DFT results

Q: What does r2SCAN meta-GGA give for CuMn2Se4 in Fd-3m?
A: The atomic volume is 20.4 A^3/atom.

Task: estimate the r2SCAN meta-GGA result for Co4CeP2 in Cmmm, #65.
Answer: atomic volume 13.7 A^3/atom

Q: What does r2SCAN meta-GGA give for TcIrSrO6 in P-31c, #163?
A: The magnetic moment is 0.00 μB per atom.

Task: estimate the DFT (PBE) result for IrYGe in P-6m2, #187.
Answer: mass density 9.84 g/cm3, atomisation energy per atom 5.89 eV atom⁻¹ and electronic density of states at the Fermi level N(E_F) 0.66 per eV per atom